Computed values

Sc2B2O4SeS in Cm, No. 8
functional: LDA
remark: doubtful
hole conductivity effective mass (directional harmonic mean): 0.749 m_0